Simulation summary

Q: What does GGA-PBEsol give for fluorite-type NiSi2 ([001] axis strained uniaxially by -2%)?
A: The electronic density of states near the Fermi level (within about 0.2 eV) is 0.295 states/eV per atom, the average band velocity magnitude at EF is 6.505 10⁵ m/s, the E_strained − E_unstrained is 1.283 meV/atom and the axial stress under uniaxial loading (tensile positive) is -1.859 GPa.

Q: What does GGA-PBE give for NiCuAl [F-43m] (keeping the PtCuAl lattice)?
A: The electronic density of states near the Fermi level (within about 0.2 eV) is 0.537 states/eV per atom, the average band velocity magnitude at EF is 6.542 10⁵ m/s and the highest spin moment of any atom is 0.000 μ_B.

Task: estimate the DFT-LDA result for PtSeTe [P3m1].
Answer: electronic density of states near the Fermi level (within about 0.2 eV) 0.346 states/eV per atom and average band velocity magnitude at EF 5.478 10⁵ m/s

Q: What does rSCAN give for fcc Mo?
A: The electronic density of states near the Fermi level (within about 0.2 eV) is 1.169 states/eV per atom and the average band velocity magnitude at EF is 5.731 10⁵ m/s.

Task: estimate the WC result for MgNi2Ga [Fm-3m].
Answer: electronic density of states near the Fermi level (within about 0.2 eV) 0.597 states/eV per atom and average band velocity magnitude at EF 5.439 10⁵ m/s

Task: estimate the DFT-LDA result for Cd3In2 [P-3m1].
Answer: electronic density of states near the Fermi level (within about 0.2 eV) 0.406 states/eV per atom

Task: estimate the GGA-PBEsol result for BaCaAu2Si2 [Pmm2].
Answer: electronic density of states near the Fermi level (within about 0.2 eV) 0.587 states/eV per atom

Q: What does optB88-vdW give for Ni3Sn2Sb2 [C2/m]?
A: The electronic density of states near the Fermi level (within about 0.2 eV) is 0.427 states/eV per atom.

Q: What does GGA-PBEsol give for Zr4CN3 [Cmmm] (-0.75% biaxial strain in the (001) plane)?
A: The electronic density of states near the Fermi level (within about 0.2 eV) is 0.287 states/eV per atom.

Task: estimate the GGA-PBE result for Ti5CN4 [R-3m] (keeping the Zr5CN4 lattice).
Answer: electronic density of states near the Fermi level (within about 0.2 eV) 0.580 states/eV per atom

Q: What does GGA-PBE give for HfN [P63mc] (under 5 GPa pressure)?
A: The electronic density of states near the Fermi level (within about 0.2 eV) is 0.673 states/eV per atom.

Task: estimate the GGA-PBEsol result for Pb4GeSn3 [P2] ([001] axis strained uniaxially by +2%).
Answer: electronic density of states near the Fermi level (within about 0.2 eV) 0.180 states/eV per atom, E_strained − E_unstrained 1.499 meV/atom and axial stress under uniaxial loading (tensile positive) 0.634 GPa

Q: What does GGA-PBE give for Pb2ZrNbO6 [P4/mmm] ([110] axis strained uniaxially by -1.5%)?
A: The electronic density of states near the Fermi level (within about 0.2 eV) is 0.323 states/eV per atom.

Task: estimate the GGA-PBEsol result for TiNiSi [P-62m].
Answer: electronic density of states near the Fermi level (within about 0.2 eV) 0.631 states/eV per atom

Task: estimate the GGA-PBE result for Fe5Co2MnNi2 [P4/mmm].
Answer: electronic density of states near the Fermi level (within about 0.2 eV) 1.188 states/eV per atom, spin polarization near the Fermi level -44.53 % and highest spin moment of any atom 2.704 μ_B

Q: What does GGA-PBE give for RhCo3 [Cmmm] (shear strain of +3% between the [001] and [010] directions)?
A: The electronic density of states near the Fermi level (within about 0.2 eV) is 1.312 states/eV per atom, the spin polarization near the Fermi level is -50.47 %, the highest spin moment of any atom is 1.798 μ_B, the E_strained − E_unstrained is 4.718 meV/atom and the shear component of the stress tensor is 4.280 GPa.

Q: What does GGA-PBE give for Sr2CdAlBi4 [I-4m2] ((001)-plane biaxial strain: -4.5%)?
A: The electronic density of states near the Fermi level (within about 0.2 eV) is 0.364 states/eV per atom, the E_strained − E_unstrained is 32.42 meV/atom and the average in-plane normal stress (+ tensile, − compressive) is -3.457 GPa.

Task: estimate the GGA-PBE result for ScNbSn4 [F222].
Answer: electronic density of states near the Fermi level (within about 0.2 eV) 0.435 states/eV per atom

Task: estimate the GGA-PBEsol result for Re2AgIn [P4/mmm].
Answer: electronic density of states near the Fermi level (within about 0.2 eV) 1.084 states/eV per atom and average band velocity magnitude at EF 4.112 10⁵ m/s

Task: estimate the GGA-PBE result for Ag5PdSn2 [Pmm2].
Answer: electronic density of states near the Fermi level (within about 0.2 eV) 0.291 states/eV per atom

Q: What does GGA-PBEsol give for C40 VSi2 [P6422] (uniaxial [11-20] strain of -2.4%, laterally clamped)?
A: The electronic density of states near the Fermi level (within about 0.2 eV) is 0.584 states/eV per atom, the E_strained − E_unstrained is 9.585 meV/atom and the axial stress under uniaxial loading (tensile positive) is -10.33 GPa.

Q: What does GGA-PBE give for HgBiO2 [P63/mmc] (at 3 GPa)?
A: The electronic density of states near the Fermi level (within about 0.2 eV) is 0.559 states/eV per atom.

Q: What does DFT-LDA give for TaN [P-62m] (-2% biaxial strain in the (0001) plane)?
A: The electronic density of states near the Fermi level (within about 0.2 eV) is 0.090 states/eV per atom, the E_strained − E_unstrained is 20.65 meV/atom and the average in-plane normal stress (+ tensile, − compressive) is -15.38 GPa.

Task: estimate the DFT-LDA result for CaBi2Pb [P4/mmm].
Answer: electronic density of states near the Fermi level (within about 0.2 eV) 0.585 states/eV per atom and average band velocity magnitude at EF 6.840 10⁵ m/s

Q: What does r2SCAN meta-GGA give for TaNbV2N4 [Pmm2] ((001)-plane biaxial strain: +2%)?
A: The electronic density of states near the Fermi level (within about 0.2 eV) is 0.079 states/eV per atom.

Task: estimate the r2SCAN meta-GGA result for a sheet of ReMoTe4.
Answer: electronic density of states near the Fermi level (within about 0.2 eV) 0.316 states/eV per atom

Q: What does DFT-LDA give for CsCl-type FeRh?
A: The electronic density of states near the Fermi level (within about 0.2 eV) is 1.093 states/eV per atom, the average band velocity magnitude at EF is 2.853 10⁵ m/s, the spin polarization near the Fermi level is -72.82 % and the highest spin moment of any atom is 3.165 μ_B.
As measured, it has an ordered moment of 3.17 μB (CsCl type, for Fe, ferromagnetic state above 320 K, near-equiatomic).

Task: estimate the GGA-PBE result for TiZrN2 [P-6m2].
Answer: electronic density of states near the Fermi level (within about 0.2 eV) 0.264 states/eV per atom and average band velocity magnitude at EF 5.374 10⁵ m/s

Q: What does LAK give for Pt2Ag2AlAs [P4mm] ((100)-plane biaxial strain: +1%)?
A: The electronic density of states near the Fermi level (within about 0.2 eV) is 0.514 states/eV per atom.

Task: estimate the GGA-PBEsol result for ZrSi3CGe3 [Pmm2].
Answer: electronic density of states near the Fermi level (within about 0.2 eV) 0.169 states/eV per atom

Q: What does GGA-PBEsol give for Pt3PdSi4 [Pm] (+1.2% biaxial strain in the (100) plane)?
A: The electronic density of states near the Fermi level (within about 0.2 eV) is 0.238 states/eV per atom, the E_strained − E_unstrained is 3.850 meV/atom and the average in-plane normal stress (+ tensile, − compressive) is 3.506 GPa.

Task: estimate the r2SCAN meta-GGA result for Cu2MnGaTe4 [I-4] ((001)-plane biaxial strain: +1.6%).
Answer: electronic density of states near the Fermi level (within about 0.2 eV) 0.304 states/eV per atom, spin polarization near the Fermi level 93.83 % and highest spin moment of any atom 4.077 μ_B